DFT results

[r2SCAN+rVV10] W/Re(2 ML)/Ru(0001) (single adatom, pseudomorphic film) (remark: the added element's arrangement is assumed): distance to the nearest Re atom (at the easiest hop's saddle) = 2.35 Å, height above the clean surface's outermost atom (at the easiest hop's saddle) = 1.86 Å, Bader charge (at the easiest hop's saddle) = 0.18 e, magnitude of its Hirshfeld spin moment (at the easiest hop's saddle) = 0.00 μB